Q: What does DFT-r2SCAN give for diffusion of the Si vacancy along the coincidence interface of B20 CoSi(001) with Ti(0001) (coincidence lattice with 6:15 surface cells, θ = 0°, ε(Ti) = 3.4%, -0.5%) (remark: this method missed its lab check; an idealized interface; metastable, as the host can rebuild around the defect; the host has moments that may be an artifact; not relaxed in its magnetic state; may depend on the cell's width; the interface was relaxed in a higher electronic state)?
A: The Em along [100] is 1.24 eV, the excess migration barrier over bulk for the easiest direction is 0.17 eV and the migration barrier in the easiest direction minus the bulk's, plus the segregation energy is -0.39 eV.